Simulation summary

HSE06 on r2SCAN+rVV10 geometries gives an isolated slab with 8 metal-atom layers built from bulk ferroelectric Pca21 Hf0.5Zr0.5O2 in the (101) orientation (polar c axis, alternating Hf/Zr planes, 3 × (O → NH) per 37 Å² surface cell on each side) (remark: not checked against measurements) a total energy of the corresponding bulk phase relative to the bulk m-phase (P21/c) of 66.5 meV per cation.
PBEsol on r2SCAN+rVV10 geometries predicts that a free-standing (100) film of 2 cation layers cut from cubic (Fm-3m) HfO2 (bare, held to its symmetry) (remark: not checked against measurements) has a total energy of the corresponding bulk phase relative to the bulk m-phase (P21/c) of 203.4 meV per cation.
one-shot HSE06 on r2SCAN+rVV10 orbitals and geometries predicts that an unsupported (111) nanosheet of 5 cation layers taken from the cubic P-43m polymorph of ZrO2 (2 H2O(ads) per side per cell, cell area 45 Å²) (remark: not checked against measurements) has a total energy of the corresponding bulk phase relative to the bulk m-phase (P21/c) of 126.6 meV per cation.